When rhombohedral ScIn6GaO12 (space group R3) is calculated with PBEsol, the ΔE_mix vs. R32 In3GaO6 and R32 ScIn3O6 is 2.272 meV per atom.